Computed values

Sc$_{6}$Ag$_{5}$Au (space group Cmmm, orthorhombic) by r2SCAN => unscreened intraband plasma energy 4.62 eV, unscreened plasma energy (minimum over polarisation directions) 4.48 eV, ħω of the lowest plasmon 11.14 eV, −ε′/ε″ (633 nm) 0.39, absorptance averaged over the solar spectrum in the opaque limit 42 %, T$_{vis}$ of a 10 nm film 54 %
V$_{3}$Rh$_{7}$ (space group C2/m, monoclinic) by r2SCAN => unscreened intraband plasma energy 4.11 eV, unscreened plasma energy (minimum over polarisation directions) 3.51 eV, ħω of the lowest plasmon 9.67 eV, −ε′/ε″ (633 nm) 0.15, absorptance averaged over the solar spectrum in the opaque limit 28 %, T$_{vis}$ of a 10 nm film 6 %
TiCuP$_{2}$ (space group P4/nmm, tetragonal) by r2SCAN => unscreened intraband plasma energy 4.16 eV, unscreened plasma energy (minimum over polarisation directions) 2.78 eV, ħω of the lowest plasmon 19.84 eV, absorptance averaged over the solar spectrum in the opaque limit 45 %, T$_{vis}$ of a 10 nm film 18 %, width of the photon-energy range with hyperbolic dispersion 0.00 eV
Ir$_{2}$InSi (space group P2/m, monoclinic) by r2SCAN => unscreened intraband plasma energy 5.90 eV, unscreened plasma energy (minimum over polarisation directions) 5.22 eV, ħω of the lowest plasmon 20.18 eV, absorptance averaged over the solar spectrum in the opaque limit 47 %, T$_{vis}$ of a 10 nm film 29 %, width of the photon-energy range with hyperbolic dispersion 0.00 eV